Computed values

We ran r²SCAN on an H that isn't a hydroxyl's at an O vacancy holding one H (charge 0; with one electron trapped on metals) in a-InGaZnO<sub>4</sub> (remark: not checked against measurements; a learned potential made the glass; such forms are almost never the stable ones; most sites may ionize in a larger cell; some sites aren't minima in HSE06; some sites ionize in HSE06) and found that its site-averaged isotropic hyperfine constant of ¹H (16 sites) is 63 MHz, its lowest of 16 site values of the isotropic ¹H hyperfine parameter is 4 MHz, its maximum isotropic ¹H hyperfine coupling constant over 16 sites is 278 MHz, its SD (1σ) of ¹H a<sub>iso</sub> over 16 sites is 75 MHz, its isotropic ¹H hyperfine coupling (mean over the 4 sites where it's bonded to 1 Ga) is 102 MHz and its isotropic ¹H hyperfine coupling (mean over the 3 sites where it's bonded to 1 Ga and 1 Zn) is 49 MHz.
When an H atom (neighbours Zn at 1.60 Å (which has 3 O), Ga at 1.95 Å (4 O); nearest O at 2.46 and 2.52 Å) at an O vacancy holding one H (charge 0; as H on metal; the missing O was bonded to 2 Ga and 1 Zn; nearest metals Ga at 1.9 Å, Zn at 1.9 Å, Ga at 2.5 Å, Ga at 3.2 Å and In at 3.4 Å) in In-Ga-Zn oxide (amorphous, 1:3:2 metal atomic ratio) is calculated with LAK on r2SCAN geometries (remark: not checked against measurements; a learned potential made the glass; this form is never the stable one in HSE06), the isotropic hyperfine coupling a<sub>iso</sub>(¹H) is 9 MHz, the smallest-magnitude principal value of the ¹H hyperfine tensor is 7.7 MHz, the second-strongest principal hyperfine coupling to the hydrogen-1 nucleus is 8.2 MHz and the ¹H hyperfine interaction along the principal axis of strongest coupling is 10.9 MHz.
We ran LAK on r2SCAN geometries on an H atom (neighbours Zn at 1.60 Å (which has 4 O); nearest O at 2.30 and 2.45 Å) at interstitial H (charge 0; as H on metal; nearest metals Zn at 1.6 Å, Ga at 2.6 Å, Zn at 3.2 Å, Ga at 3.4 Å and In at 3.4 Å) in In-Ga-Zn oxide (amorphous, 1:2:1 metal atomic ratio) (remark: a learned potential made the glass; the structure isn't a minimum in HSE06; this form is never the stable one in HSE06) and found that its isotropic hyperfine coupling a<sub>iso</sub>(¹H) is 759 MHz, its smallest-magnitude principal value of the ¹H hyperfine tensor is 756 MHz, its second-strongest principal hyperfine coupling to the hydrogen-1 nucleus is 759 MHz and its ¹H hyperfine interaction along the principal axis of strongest coupling is 761 MHz.
We ran HSE06 on r2SCAN geometries on an H atom (neighbours Ga at 1.58 Å (which has 3 O), Ga at 1.73 Å (5 O); nearest O at 2.46 and 2.48 Å) at an O vacancy holding one H (charge 0; as H on metal; the missing O was bonded to 3 Ga; nearest metals Ga at 2.2 Å, Ga at 2.4 Å, Ga at 2.6 Å, Ga at 3.1 Å and Ga at 3.3 Å) in a-Ga<sub>2</sub>O<sub>3</sub> (remark: not checked against measurements; a learned potential made the glass; this form is never the stable one in HSE06) and found that its isotropic hyperfine coupling a<sub>iso</sub>(¹H) is 9.3 MHz, its smallest-magnitude principal value of the ¹H hyperfine tensor is 8.0 MHz, its second-strongest principal hyperfine coupling to the hydrogen-1 nucleus is 8.8 MHz and its ¹H hyperfine interaction along the principal axis of strongest coupling is 11.1 MHz.
We ran r²SCAN on an H atom (neighbours Ga at 1.61 Å (which has 3 O); nearest O at 2.63 and 2.90 Å) at an O vacancy holding one H (charge 0; as H on metal; the missing O was bonded to 1 In, 1 Ga and 2 Zn; nearest metals Ga at 1.8 Å, Zn at 2.3 Å, In at 2.5 Å, Zn at 2.5 Å and Ga at 3.4 Å) in In-Ga-Zn oxide (amorphous, 1:1:2 metal atomic ratio) (remark: not checked against measurements; a learned potential made the glass; this form is never the stable one in HSE06) and found that its isotropic hyperfine coupling a<sub>iso</sub>(¹H) is 44.3 MHz, its smallest-magnitude principal value of the ¹H hyperfine tensor is 37.2 MHz, its second-strongest principal hyperfine coupling to the hydrogen-1 nucleus is 37.8 MHz and its ¹H hyperfine interaction along the principal axis of strongest coupling is 57.9 MHz.
We ran r²SCAN on an H atom (neighbours Zn at 1.64 Å (which has 4 O), Zn at 1.78 Å (3 O); nearest O at 2.18 and 2.37 Å) with the most spin in its sphere at interstitial H (charge 0; as H on metal; nearest metals Zn at 1.6 Å, Zn at 1.8 Å, In at 2.7 Å, Zn at 2.9 Å and Zn at 2.9 Å) in indium zinc oxide (amorphous, 1 In per 5 Zn) (remark: a learned potential made the glass; the structure isn't a minimum in HSE06; this form is never the stable one in HSE06) and found that its isotropic hyperfine coupling a<sub>iso</sub>(¹H) is 647 MHz, its smallest-magnitude principal value of the ¹H hyperfine tensor is 644 MHz, its second-strongest principal hyperfine coupling to the hydrogen-1 nucleus is 647 MHz and its ¹H hyperfine interaction along the principal axis of strongest coupling is 648 MHz.
We ran LAK on r2SCAN geometries on an H atom (neighbours Zn at 1.72 Å (which has 3 O); nearest O at 2.41 and 2.43 Å) with the most spin in its sphere at an O vacancy holding two H (charge +1; as two H on metals; the missing O was bonded to 2 Ga and 1 Zn; nearest metals Ga at 1.7 Å, Zn at 1.8 Å, Ga at 2.9 Å, Zn at 3.5 Å and Zn at 3.5 Å) in gallium zinc oxide (amorphous, 1 Ga per 5 Zn) (remark: a learned potential made the glass; this form is never the stable one in HSE06) and found that its isotropic hyperfine coupling a<sub>iso</sub>(¹H) is 813 MHz, its smallest-magnitude principal value of the ¹H hyperfine tensor is 812 MHz, its second-strongest principal hyperfine coupling to the hydrogen-1 nucleus is 813 MHz and its ¹H hyperfine interaction along the principal axis of strongest coupling is 815 MHz.